Calculated properties

With r2SCAN, we obtain for Ni3Zn3Ge2 in Pm, #6 (+1.5% biaxial strain in the (001) plane) a density of states within about 0.2 eV of the Fermi energy of 0.375 states/eV per atom.